Relaxed structures from a DFT study of Be on Ga's site next to Zr on Ga's site in Ga2O3 (C2/m)

They can include metastable forms and reference structures, such as a clean host or a free molecule. Learned potentials proposed many of the starting structures, and made any amorphous part.

A periodic cell (BeGa66O102Zr), relaxed in r2SCAN:
170
Lattice="-3.3555 -4.5596 -11.2827 -1.3864 -12.1589 5.6413 -10.8701 6.0794 -5.6413" pbc="T T T"
Ga -13.524 1.518 -15.26
O -13.06 -4.559 -13.456
O -13.065 -1.51 -13.482
O -13.066 1.518 -13.488
Ga -10.19 -3.02 -12.932
Ga -10.177 0.041 -12.94
O -9.205 -4.552 -12.641
O -9.198 -1.497 -12.649
Ga -13.425 -6.096 -12.327
Ga -13.421 -3.019 -12.329
Ga -13.427 0.013 -12.33
O -5.386 -4.561 -11.66
O -11.522 -6.098 -11.619
O -11.529 -3.008 -11.622
O -11.521 0.017 -11.64
O -13.563 -7.589 -10.9
O -7.426 -6.09 -10.942
O -13.641 -4.567 -10.893
O -7.431 -3.032 -10.944
O -13.576 -1.518 -10.911
Ga -5.542 -6.082 -10.252
Ga -5.548 -3.042 -10.252
Ga -11.673 -1.455 -10.25
Ga -11.68 -10.66 -10.226
Ga -11.682 -7.663 -10.175
Ga -11.687 1.553 -10.236
Zr -11.699 -4.627 -9.984
O -9.759 -7.596 -9.904
O -3.644 -6.081 -9.908
O -9.657 -4.566 -9.893
O -9.764 -1.529 -9.894
O -9.778 1.522 -9.898
Ga -8.778 -9.13 -9.619
Ga -8.696 -6.122 -9.591
Ga -8.702 -3.008 -9.603
Ga -8.787 0.007 -9.609
O -12.031 -12.169 -9.071
O -12.026 -9.158 -9.054
O -5.913 -7.6 -9.086
O -5.918 -4.56 -9.093
O -5.929 -1.531 -9.075
O -12.025 0.027 -9.072
O -12.035 3.066 -9.089
O -12.037 -2.918 -8.974
O -12.007 -6.222 -8.869
O -8.326 -12.149 -7.846
O -8.342 -9.1 -7.84
O -8.252 -6.084 -7.831
O -8.337 -3.052 -7.82
O -8.317 -0.004 -7.836
Ga -5.45 -10.638 -7.298
Ga -11.542 -9.017 -7.282
Ga -5.474 -7.596 -7.302
Ga -5.47 -4.558 -7.309
Ga -5.422 -1.51 -7.304
Ga -11.565 -0.015 -7.297
Ga -11.563 3.037 -7.321
Be -11.522 -6.127 -7.2
Ga -11.518 -3.088 -7.186
O -10.651 -4.698 -7.113
O -4.458 -12.164 -7.013
O -10.586 -10.59 -7.008
O -4.46 -9.112 -7.012
O -10.622 -7.467 -6.988
O -4.469 -6.079 -7.019
O -4.458 -3.048 -7.022
O -10.565 -1.531 -6.977
O -10.576 1.513 -7.01
O -10.573 4.557 -7.009
Ga -8.67 -13.674 -6.704
Ga -8.681 -10.625 -6.69
Ga -8.734 -7.577 -6.684
Ga -8.739 -4.589 -6.69
Ga -2.543 -3.037 -6.692
Ga -8.657 -1.52 -6.669
Ga -8.667 1.516 -6.675
O -12.824 -6.081 -6.064
O -6.784 -13.678 -6.009
O -6.792 -10.634 -6.001
O -12.905 -9.114 -6.004
O -6.803 -7.598 -5.995
O -6.794 -4.551 -5.995
O -6.77 -1.518 -5.997
O -6.772 1.512 -5.992
O -8.846 -12.155 -5.281
O -8.852 -9.113 -5.279
O -8.838 -6.063 -5.277
O -2.709 -4.558 -5.284
O -8.851 -3.046 -5.284
O -2.692 -1.513 -5.303
O -8.828 0.001 -5.265
O -8.829 3.036 -5.274
Ga -13.042 -7.57 -4.654
Ga -6.977 -12.162 -4.595
Ga -6.978 -9.1 -4.6
Ga -6.954 -6.071 -4.602
Ga -6.942 -3.047 -4.605
Ga -6.935 -0.003 -4.584
Ga -6.939 3.03 -4.588
O -5.035 -15.206 -4.28
O -5.071 -12.179 -4.279
O -5.07 -9.088 -4.275
O -5.042 -6.071 -4.267
O -11.145 -4.546 -4.277
O -5.03 -3.032 -4.267
O -5.026 -0.003 -4.268
O -11.158 1.515 -4.251
O -11.155 -7.602 -4.235
O -11.161 -1.517 -4.236
Ga -4.056 -13.683 -3.985
Ga -4.155 -10.633 -3.979
Ga -10.171 -9.121 -3.961
Ga -4.052 -7.587 -3.973
Ga -10.175 -6.076 -3.981
Ga -4.046 -4.554 -3.98
Ga -10.16 -3.033 -3.957
Ga -4.02 -1.519 -3.998
Ga -10.162 0 -3.959
Ga -10.168 3.039 -3.976
O -7.294 -10.635 -3.435
O -7.318 -7.585 -3.432
O -7.299 -4.553 -3.43
O -7.303 -1.526 -3.431
O -7.296 1.517 -3.424
O -3.594 -13.696 -2.222
O -3.561 -10.618 -2.246
O -9.695 -9.127 -2.192
O -3.586 -7.596 -2.203
O -9.702 -6.079 -2.203
O -3.573 -4.563 -2.207
O -9.694 -3.043 -2.186
O -3.577 -1.519 -2.216
O -3.582 1.521 -2.218
Ga -6.821 -10.648 -1.657
Ga -6.831 -7.599 -1.665
Ga -6.83 -4.559 -1.658
Ga -6.828 -1.523 -1.66
O -5.802 -12.155 -1.391
O -5.836 -9.119 -1.382
O -5.838 -6.079 -1.373
O -11.957 -4.56 -1.374
O -5.834 -3.039 -1.369
Ga -3.835 -12.159 -1.082
Ga -3.926 -9.119 -1.051
Ga -3.917 -3.042 -1.057
Ga -3.923 -0.001 -1.067
Ga -10.051 -7.602 -1.046
Ga -3.926 -6.08 -1.042
Ga -10.048 -4.571 -1.038
O -8.163 -7.605 -0.353
O -2.033 -6.087 -0.353
O -2.026 -3.048 -0.367
O -2.039 -9.112 -0.336
O -8.162 -4.566 -0.343
O -4.076 -10.644 0.329
O -4.091 -7.602 0.359
O -10.216 -6.08 0.364
O -4.088 -4.564 0.357
Ga -2.176 -10.665 0.999
Ga -2.198 -4.563 1.043
Ga -2.208 -7.606 1.064
O -6.412 -9.129 1.371
O -6.415 -6.087 1.372
Ga -5.406 -10.646 1.64
Ga -5.426 -7.607 1.66
O -2.543 -12.155 2.184
O -2.556 -9.137 2.199
O -2.561 -6.078 2.211
Ga -2.077 -12.162 3.957
Ga -2.093 -9.128 3.968
